Calculated properties

1. trigonal As2GdLi3 (P-3m1): r2SCAN average net Bader charge per Li atom 0.85 e, average net Bader charge per Gd atom 1.71 e, average net Bader charge per As atom -2.14 e
2. monoclinic CoSc4Zr (C2/m): r2SCAN average net Bader charge per Sc atom 1.04 e, average net Bader charge per Zr atom -1.61 e, average net Bader charge per Co atom -2.54 e
3. rhombohedral Be2CrF8Rb (R-3): r2SCAN+U average net Bader charge per Rb atom 0.93 e, average net Bader charge per Be atom 1.78 e, average net Bader charge per Cr atom 2.11 e, average net Bader charge per F atom -0.83 e
4. PbUTe2O8 (P21/c): r2SCAN+rVV10 average net Bader charge per Pb atom 1.50 e, average net Bader charge per U atom 3.06 e, average net Bader charge per Te atom 2.43 e, average net Bader charge per O atom -1.18 e
5. La2Rh (Cmcm): r2SCAN average net Bader charge per La atom 0.94 e, average net Bader charge per Rh atom -1.89 e
6. tetragonal BaCFe (P4/nmm): r2SCAN+rVV10 average net Bader charge per Ba atom 0.73 e, average net Bader charge per Fe atom 0.67 e, average net Bader charge per C atom -1.40 e
7. osarsite (AsOsS) (P21/c): r2SCAN average net Bader charge per Os atom 0.37 e, average net Bader charge per As atom 0.15 e, average net Bader charge per S atom -0.52 e
8. Na2AgGdBr6 (C2): r2SCAN+rVV10 average net Bader charge per Na atom 0.87 e, average net Bader charge per Ag atom 0.52 e, average net Bader charge per Gd atom 2.01 e, average net Bader charge per Br atom -0.71 e
9. cubic MgSe8Y6 (Fm-3m): r2SCAN+rVV10 average net Bader charge per Y atom 1.78 e, average net Bader charge per Mg atom 1.69 e, average net Bader charge per Se atom -1.55 e
10. monoclinic BFeHO9P2Rb (P21/c): r2SCAN+U average net Bader charge per Rb atom 0.91 e, average net Bader charge per Fe atom 2.06 e, average net Bader charge per H atom 0.60 e, average net Bader charge per B atom 2.45 e, average net Bader charge per P atom 3.89 e, average net Bader charge per O atom -1.53 e
11. C7H11N3O5 (P21): r2SCAN+rVV10 average net Bader charge per C atom 0.91 e, average net Bader charge per H atom 0.25 e, average net Bader charge per O atom -1.20 e, average net Bader charge per N atom -1.02 e
12. Ba3Bi2 (I-42d): r2SCAN+rVV10 average net Bader charge per Ba atom 1.22 e, average net Bader charge per Bi atom -1.84 e
13. orthorhombic FeNi5V2 (Pbam): r2SCAN average net Bader charge per V atom 1.09 e, average net Bader charge per Fe atom -0.01 e, average net Bader charge per Ni atom -0.44 e
14. triclinic C12H16O2 (P-1): r2SCAN+rVV10 average net Bader charge per C atom 0.16 e, average net Bader charge per H atom 0.03 e, average net Bader charge per O atom -1.22 e
15. trigonal Al2Cu3Pd4 (P-3m1): r2SCAN average net Bader charge per Pd atom -0.97 e, average net Bader charge per Cu atom 0.04 e, average net Bader charge per Al atom 1.88 e
16. orthorhombic CdPuTe3Tl (Cmcm): r2SCAN+rVV10 average net Bader charge per Tl atom 0.53 e, average net Bader charge per Cd atom 0.44 e, average net Bader charge per Pu atom 1.57 e, average net Bader charge per Te atom -0.85 e